{"compound": "trigonal SrCa2As2", "space_group": "P-3m1, #164", "method": "r²SCAN+rVV10", "phonon free energy Fph(50 K) [meV per atom]": 26, "phonon free energy Fph(100 K) [meV per atom]": 22, "phonon free energy Fph(200 K) [meV per atom]": 0.0, "phonon free energy Fph(298 K) [meV per atom]": -33, "phonon free energy Fph(600 K) [meV per atom]": -178, "phonon free energy Fph(1000 K) [meV per atom]": -431}
{"compound": "rhombohedral Ag3TiF7", "space_group": "R3m, #160", "method": "DFT (r2SCAN)", "wavenumber of the highest-lying longitudinal polar phonon [cm-1]": 580}
{"compound": "rhombohedral zinc fluorotitanate", "space_group": "R-3, #148", "method": "DFT (r2SCAN)", "phonon cutoff frequency [cm-1]": 721, "highest long-wavelength LO phonon frequency ωLO [cm-1]": 716, "average phonon frequency [cm-1]": 292, "equivalent Debye temperature for the first phonon frequency moment [K]": 560, "width of the widest forbidden frequency range between phonon bands [cm-1]": 97, "zero-point energy correction [meV per atom]": 54.3}
{"compound": "monoclinic Sr2NiTeO6", "space_group": "P21/c, #14", "method": "r²SCAN+U", "rms atomic displacement of strontium per Cartesian direction at 298 K [Å]": 0.082, "rms atomic displacement of nickel per Cartesian direction at 298 K [Å]": 0.067, "rms atomic displacement of tellurium per Cartesian direction at 298 K [Å]": 0.053, "rms atomic displacement of oxygen per Cartesian direction at 298 K [Å]": 0.092}